First-principles data

## C (Fd-3m), W on C's site, charge +1, spin 1/2, about D2d symmetry, nucleus: C with 3 C at 1.50 to 1.52 Å and 1 W at 1.86 Å, 1.86 Å from the atom with the most spin, mean of 4 alike
PBEsol on HSE06 geometries results
carbon-13 contact hyperfine coupling: -10.8 MHz
b(¹³C) (where A∥ = a + 2b): -0.91 MHz
integrated spin magnetization in the atom's Voronoi volume: 0.025 electrons

## 4H-SiC (P63mc), Ti on Si's site next to interstitial O, 4H polytype, charge +1, spin 1/2, on the quasi-cubic site of Si, about Cs symmetry, nucleus: C with 1 O at 1.37 Å, 2 Si at 1.84 Å and 1 Ti at 2.35 Å, with the most spin
HSE06 hybrid DFT results
carbon-13 contact hyperfine coupling: 61.0 MHz
b(¹³C) (where A∥ = a + 2b): 54.8 MHz
integrated spin magnetization in the atom's Voronoi volume: 0.553 electrons
atomic s spin population ρs (PAW sphere): 0.018 electrons
net p-electron spin within the atom's projector augmented-wave sphere: 0.293 electrons